| formula | system | functional | remark | Ek(projectile) at t = 0.8 fs [eV] | Ek(projectile) at t = 5 fs [eV] | Ek(projectile) at t = 9.2 fs [eV] | Ek(projectile) at t = 13.4 fs [eV] | Ek(projectile) at t = 17.6 fs [eV] | Ek(projectile) at t = 21.8 fs [eV] |
|---|---|---|---|---|---|---|---|---|---|
| fluorinated (-111)-oriented surface of monoclinic-phase HfO2 with fluorine at 18.3 atoms per square nanometre | one impact of a neutral 50 eV Ar atom, incident at 75° from the normal, on a line that passes 0.66 Å from F 1.8 Å above the top and 1.29 Å from F 1.0 Å above the top, slab at 0 K, depths below the host's highest atom, negative above it | r2SCAN molecular dynamics | one trajectory, not a mean | 50.02 | 49.98 | 49.87 | 49.76 | 49.81 | 49.92 |